Crystal, Symmetry, Case, Method, Remark, Result
Si3Ge2Sn, P3m1, "(11-20) surface, 6.0 Å film, hydrogen-capped", DFT (PBE), doubtful: it includes the strain energy of another functional's geometry, surface energy relative to the bulk and H2 molecules 0.176 J/m²
AlBNP, P3m1, -, PBE+D3(BJ), -, lattice constant a 3.161 Å; lattice constant c 6.469 Å
Ga3Al2Sb5(11-20) surface, R3m, film thickness 8.7 Å, DFT (PBE), doubtful: it includes the strain energy of another functional's geometry, surface energy 0.45 J/m²
Al2SeS, R3m, "sheet, 1 layer", PBEsol+D3, doubtful, ionization potential 6.29 eV